When an O atom (bonded to 2 In and 2 Zn; 3.47 Å from the defect) at an O vacancy (charge 0; the missing O was bonded to 2 In and 2 Zn; nearest metals Zn at 1.6 Å, Zn at 1.8 Å, In at 1.9 Å, In at 2.8 Å and Zn at 2.9 Å) in amorphous oxide of In and Zn in the atomic ratio 1:3 is calculated with DFT-r2SCAN (remark: such values missed their lab check; a learned potential made the glass; the sign means little, as η is near 1), the NQCC C_Q for ¹⁷O is 2.03 MHz and the quadrupolar asymmetry is 0.99.

We ran ωB97M(2) with measured sublimation enthalpies on the reaction Ir(EtCp)(cod)(g) + 39/2 H2(g) → Ir(s) + 15 CH4(g) (cod: 1,5-cyclooctadiene) (remark: the same calculation in ωB97M-V missed its lab check) and found that its ΔH(298 K) of reaction is -13.01 eV.

We ran DFT-r2SCAN on Hf_Cu in cuprite (Cu2O) and found that its Q_Bader(Hf), q = +3 is 2.44 e and its Q_Bader(Hf), q = +1 is 2.41 e.

We ran r2SCAN+rVV10 on the reaction Ru(tmm)(CO)3 → Ru(CO)3* + tmm* (Ru(tmm)(CO)3 = tricarbonyl(trimethylenemethane)ruthenium) at a full inhibitor layer of aniline (bound by aniline → C6H6N* + ½ H2; 5.4 per nm²), less one molecule per cell, on clean Cu(111) (1.48 nm² cell) and found that its Bader net atomic charge of the reacting Cu at the saddle point is 0.06 e and its Bader net atomic charge of the reacting Ru at the saddle point is 0.73 e.

When one Ta atom on free-standing pristine monolayer 1H-MoTe2 (at its deepest site) is calculated with r2SCAN+rVV10, the vertical distance from the sheet midplane is 0.00 Å, the q_Bader(Ta) is 1.17 e, the Hirshfeld magnetic moment of Ta is 0.13 Bohr magnetons, the net magnetic moment (spin) is 1 Bohr magnetons, the shortest Ta-Mo distance is 2.65 Å and the shortest Ta-Te distance is 2.72 Å.

We ran optB88-vdW//rev-vdW-DF2 on the reaction 2 Al(CH3CH(CH2)CH3)3(g) + Cu(acac)2(g) → CuAl2(s) + 2 Hacac(g) + 6 CH3C(CH2)CH3(g) + 2 H2(g) (Hacac: acetylacetone (enol), acac: acetylacetonate) (remark: this method missed its lab check, putting depositions too far uphill) and found that its electronic reaction energy ΔE_r is 2.88 eV, its reaction free energy at 200 °C with each gas at 1 bar is -2.93 eV, its reaction free energy at 300 °C with each gas at 1 bar is -3.98 eV and its reaction free energy at 400 °C with each gas at 1 bar is -5.03 eV.

We ran CCSD(T)//ωB97X-D3(BJ) on the gas-phase dissociation GaMe2Br → GaMeBr + CH3 (remark: not checked against measurements) and found that its bond cleavage energy at 0 K is 3.21 eV.

We ran r2SCAN+rVV10 on a t-ZrO2 (101) slab in vacuum (P42/nmc, 5 cation layers) (indexed on a 3.6 × 3.6 × 5.2 Å cell, with 4 H2O taken up on each face per 45 Å² cell) (remark: this method missed its lab check) and found that its surface energy per unit area (mean of both faces, relative to the crystal and free H2O at 0 K) is -0.29 J/m2 and its [E(slab + n H2O) − E(bare slab) − n E(H2O)]/n is -1.245 eV.

We ran HSE06 (partly with r2SCAN force constants) + T-matrix and Boltzmann transport on Mo_Si in diamond cubic Si (Fd-3m) (neutral, 2 unpaired electrons, 1e20 defects/cm³, 300 K, relaxation-time approximation) (remark: the same calculation in r2SCAN missed its lab check; leaves out scattering by the defect's spin or reorientation; from a small supercell, whose images affect the defect strongly) and found that its vibrational frequency below which modes carry 50% of the phonon heat flux is 1.5 THz and its phonon mean free path at 50% cumulative thermal conductivity is 1200 nm.

We ran PBEsol ΔSCF on r2SCAN geometries on Be_Al in alpha-Al2O3 (R-3c) (charge -1, atom: O with 3 Al at 1.78 to 1.87 Å, 2.5 Å from the defect) (remark: such values missed their lab check) and found that its O 1s core-level shift relative to the perfect crystal is -1.24 eV.

We ran DFT-PBEsol on a 4-atom gold nucleus on the clean MgO(100) surface (lowest form found, unreacted with the surface) (remark: the same calculation in r2SCAN+rVV10 missed its lab check) and found that its E_b/n relative to isolated adatoms (positive = attractive) is 1.23 eV, its ΔE for detaching one adatom to infinite separation on the surface is 2.09 eV, its ΔE per atom relative to bulk metal is 1.32 eV, its average binding energy per atom of the supported cluster, free-atom reference (positive = bound) is 2.41 eV and its energy to split into supported clusters of 2 and 2 atoms is 0.82 eV.

When interstitial O in a non-crystalline In-Ga-Zn mixed oxide (In:Ga:Zn = 1:1:2 by moles of metal) (at a site where it rests at charge 0 as a peroxide ion, with O bonded to Ga at 1.93 Å, In at 2.19 Å, and O bonded to In at 2.07 Å, Zn at 2.20 Å) is calculated with DFT-r2SCAN (remark: a learned potential made the glass; not checked against measurements, and a related check on crystals missed; the RPA puts such levels lower in energy; one site in one model), the E_CBM - E(0/2-) is 0.77 eV.

When the reaction O-H* + O-Ti(OiPr)3* → (O)2Ti(OiPr)2* + iPrOH (later ligand exchange; following O-H* + Ti(OiPr)4 → O-Ti(OiPr)3* + iPrOH; the grafted Ti is bonded to one O and one OH of the surface) on amorphous InGaZnO4 with 6.9×10¹⁴ OH/cm² (1.16 nm² cell) is calculated with ωB97M-V//r2SCAN+rVV10 (remark: not checked against measurements; one patch of a glass that a learned potential made), the reaction energy ΔE_r to the isolated products is 1.05 eV, the surface reaction energy excluding product desorption is 0.09 eV and the energy cost of desorbing the gaseous product from the surface is 0.96 eV.

When an In atom (neighbours O at 2.11, 2.11, 2.14, 2.17 and 2.19 Å; H at 2.40 Å; nearest metal In at 3.16 Å; 2.4 Å from the defect) at interstitial H (charge 0; as H on metal; nearest metals In at 2.4 Å, Zn at 2.7 Å, Zn at 2.8 Å, Zn at 3.0 Å and In at 3.1 Å) in amorphous In-Ga-Zn-O (In:Ga:Zn = 3:1:2) is calculated with DFT-r2SCAN (remark: a learned potential made the glass; the structure isn't a minimum in HSE06; this form is never the stable one in HSE06), the s-projected atomic spin population (PAW sphere) is -0.008 electrons, the p-electron spin moment of the atom within its PAW sphere is -0.005 electrons and the l = 2 spin population in the atom's PAW augmentation sphere is 0.005 electrons.

We ran harmonic transition-state theory on rev-vdW-DF2 on the elementary step SiHF3* → SiHF2* + F* on Si-terminated MoSi2(10-11) (hexagonal phase) (remark: this method missed its lab check on barriers) and found that its log10(k_f/s⁻¹) at 200 °C is 1.5, its log10(k_f/s⁻¹) at 300 °C is 3.2, its log10(k_f/s⁻¹) at 400 °C is 4.4 and its log₁₀ of the surface reaction probability per collision from the gas phase at 300 °C is -10.1.

When the gas-phase dissociative electron attachment e⁻ + V(vinyl)Cl3 → V(vinyl)Cl2⁻ (rearranged) + Cl is calculated with B2GP-PLYP-D3(BJ)//ωB97X-D3(BJ) (remark: not checked against measurements), the minimum energy thermochemically required for the reaction at 0 K is 1.26 eV.